Computed values

Cu (111), bare, tricarbonyl(trimethylenemethane)ruthenium adsorbed on a full inhibitor layer of 1,3-diisopropylimidazol-2-ylidene (bound by IiPr → IiPr*; 1.3 per nm²), less one molecule per cell,, surface cell area 1.48 nm² / transition-state theory on rev-vdW-DF2//r2SCAN+rVV10 (remark: not checked against measurements; with estimated vibrations) / log10 of the rate constant for non-dissociative desorption in s⁻¹ at 150 °C 12.1
W (110), bare, (cyclopentadienyl)tris(dimethylamido)zirconium adsorbed on a full inhibitor layer of butanethiol (bound by BuSH → C4H9S* + ½ H2; 6.1 per nm²), surface cell area 1.48 nm² / transition-state theory on optB88-vdW//r2SCAN+rVV10 (remark: not checked against measurements; with estimated vibrations) / log10 of the rate constant for non-dissociative desorption in s⁻¹ at 150 °C 12.1
chlorine-functionalized SiO$_2$(101) in the α-cristobalite phase with 4.9 Cl per nm², methoxo(methyl)bis(methylcyclopentadienyl)hafnium adsorbed, surface cell area 1.63 nm² / transition-state theory on HSE06-D3(BJ)//r2SCAN+rVV10 (remark: not checked against measurements) / log10 of the rate constant for non-dissociative desorption in s⁻¹ at 150 °C 10.6 / log10 of the rate constant for non-dissociative desorption in s⁻¹ at 250 °C 12.1 / log10 of the rate constant for non-dissociative desorption in s⁻¹ at 350 °C 13.1
bare TiN(100), Mo(CO)6 adsorbed on a full inhibitor layer of butanethiol (bound by BuSH → C4H9S* + ½ H2; 5.6 per nm²), less one molecule per cell,, 1.78 nm² cell / transition-state theory on optB88-vdW//r2SCAN+rVV10 (remark: not checked against measurements; the reference layer relaxed to a lower form; with estimated vibrations) / log10 of the rate constant for non-dissociative desorption in s⁻¹ at 150 °C 11.1 / log10 of the rate constant for non-dissociative desorption in s⁻¹ at 250 °C 12.1 / log10 of the rate constant for non-dissociative desorption in s⁻¹ at 350 °C 12.8
amorphous HfO$_2$ with 6.7×10¹⁴ OH/cm², (cyclopentadienyl)tris(dimethylamido)hafnium adsorbed on a full inhibitor layer of 1,2,4-triazole (bound by triazole + OH* → C2H2N3* + H2O; 4.2 per nm²), surface cell area 1.19 nm² / transition-state theory on optB88-vdW//r2SCAN+rVV10 (remark: not checked against measurements; one patch of a glass that a learned potential made; with estimated vibrations) / log10 of the rate constant for non-dissociative desorption in s⁻¹ at 150 °C 11.1
β-Si$_3$N$_4$(0001) with Cl and NH coverages of 6.0 and 6.0 nm⁻², MoCl5 adsorbed, surface cell area 1.50 nm² / transition-state theory on HSE06-D3(BJ)//r2SCAN+rVV10 (remark: not checked against measurements) / log10 of the rate constant for non-dissociative desorption in s⁻¹ at 150 °C 11.7 / log10 of the rate constant for non-dissociative desorption in s⁻¹ at 250 °C 12.6